Simulation summary

MoCo₃ (space group P6₃/mmc, No. 194), lattice fixed to that of MoRh₃
functional: PBEsol+DMFT
max. long-lived d moment (PM state): 0.483 Bohr magnetons
largest instantaneous d-shell magnetic moment: 1.867 Bohr magnetons
quasiparticle mass enhancement 1/Z: 1.980

LaYGa2Si2 (space group P-3m1)
functional: GGA-PBEsol
bulk modulus K: 83 GPa

CsCl-type iron monosilicide, +1% (111) biaxial strain
functional: rev-vdW-DF2
mean density of states in a window of roughly ±0.2 eV centred on EF: 0.357 states/eV per atom
average Fermi velocity: 1.646 10⁵ m/s
E_strain: 2.021 meV per atom
average in-plane stress (tensile positive): 3.173 GPa

Sr2Ca2AsS2Cl (space group Imm2)
functional: GGA-PBEsol
remark: without LO-TO splitting
maximum zone-center phonon frequency (no LO-TO splitting): 234 1/cm

VN₂S₆ (space group R3, No. 146)
functional: HISS
mean density of states in a window of roughly ±0.2 eV centred on EF: 0.329 states/eV per atom

Hg3SSe2 (space group P3m1), -0.8% uniaxial strain along [11-20]
functional: GGA-PBEsol
lowest zone-centre optic mode frequency (negative when imaginary): 16.21 1/cm

KRhS₂ (space group R-3m, No. 166), lattice fixed to that of AgRhS₂
functional: HSE06 hybrid DFT
calculated Eg: 0.85 eV

Pb₄CGe₃ (space group P-4m2, No. 115)
functional: HSEsol
mean atomic volume: 27.2 Å^3/atom

Rb₄HCl₃ (space group Pm-3m, No. 221)
functional: r2SCAN meta-GGA
mean atomic volume: 35.0 Å^3/atom

CuScCl₄ (space group I-4, No. 82)
functional: GGA-PBEsol
static εr: 5.3

TlIO₃ (thallium(I) iodate) (space group R3m, No. 160)
functional: HSE06 hybrid DFT
remark: doubtful: two programs disagree under PBEsol
calculated smallest direct gap: 4.103 eV

LaCoH6 (space group R-3m), -1% biaxial strain in the (0001) plane
functional: r2SCAN meta-GGA
E_strain: 0.949 meV per atom
average in-plane stress (tensile positive): -1.838 GPa

ordered Ca₂In₀.₅Ga₂.₅Si (space group Imm2, No. 44)
functional: r2SCAN meta-GGA
formation energy per atom: -0.50 eV/atom

Al₆N₅P (space group P31m, No. 157)
functional: HSE06 hybrid DFT
calculated Eg: 4.39 eV

GeTe (germanium telluride) (space group Cmcm, No. 63)
functional: HSE06+D3(BJ)
lowest zone-centre optic mode frequency (negative when imaginary): -25.18 1/cm

MgSc₃Ag₂ (space group P4/mmm, No. 123), lattice fixed to that of MgSc₃Pd₂
functional: r2SCAN meta-GGA
lowest zone-centre optic mode frequency (negative when imaginary): 84.30 1/cm

RbCl₃ (space group R-3m, No. 166)
functional: GGA-PBEsol
lowest zone-centre optic mode frequency (negative when imaginary): 50.67 1/cm
average electronic part of the relative permittivity: 2.487
polarization-averaged long-wavelength refractive index: 1.577
birefringence (ne − no): 0.534

ordered WGe₀.₅Si₁.₅ (space group C2, No. 5)
functional: HSE03+SOC
calculated Eg: 0.00 eV

InB4As2P3 (space group R3m)
functional: r2SCAN+SOC
mean density of states in a window of roughly ±0.2 eV centred on EF: 0.170 states/eV per atom

SiTeH₂ (space group Cm, No. 8)
functional: HSE06 hybrid DFT
calculated smallest direct gap: 2.574 eV

BaTaO₃ (space group Pm-3m, No. 221)
functional: r2SCAN meta-GGA
EPC constant λ: 0.229
electron mean free path at room temperature: 15.59 nm

Sr₂ScAuO₆ (space group Fm-3m, No. 225)
functional: GGA-PBEsol
remark: doubtful
effective mass of electrons: 0.52 m0

ordered MgGe₂S₁.₅Se₁.₅ (space group Cm, No. 8)
functional: PET-OMAD-S (machine-learned potential)
mean atomic volume: 20.0 Å^3/atom

ordered GaAlSTe₀.₅Se₁.₅ (space group P1, No. 1)
functional: DD-RSH-CAM
calculated Eg: 3.36 eV

Ti₆PtGa (space group Pm-3, No. 200)
functional: HSE06 hybrid DFT
mean density of states in a window of roughly ±0.2 eV centred on EF: 0.620 states/eV per atom

AuAg (space group Pmma, No. 51)
functional: r2SCAN meta-GGA
lattice constant a: 4.813 angstrom
lattice constant b: 2.851 angstrom
c: 5.077 angstrom
density: 14.53 g cm⁻³
mean nearest-neighbor separation: 2.851 angstrom

Ir3Mg (space group Cmmm)
functional: GGA-PBEsol
remark: without LO-TO splitting
maximum zone-center phonon frequency (no LO-TO splitting): 337 1/cm

Pb2CdS3 (space group P-3m1)
functional: PET-OMat-S (machine-learned potential)
lowest zone-centre optic mode frequency (negative when imaginary): 43.21 1/cm

Ta₄CuAu₂ (space group Cmmm, No. 65)
functional: SOGGA
calculated Eg: 0.00 eV

La₄Pd₂Zn₂BC (space group I4/mmm, No. 139), uniaxial [100] strain of -2.4%
functional: r2SCAN meta-GGA
mean density of states in a window of roughly ±0.2 eV centred on EF: 0.580 states/eV per atom
E_strain: 2.269 meV per atom
stress along the uniaxial loading direction (positive for tension): -1.246 GPa

ZrNbRuC (space group P6₃mc, No. 186)
functional: r2SCAN meta-GGA
room-temperature resistivity: 67.4 μΩ-cm

TaPt2Ag (space group P4/mmm)
functional: PET-OMat-S (machine-learned potential)
elastic constant C44: 60.41 GPa
isotropic Poisson ratio (VRH): 0.408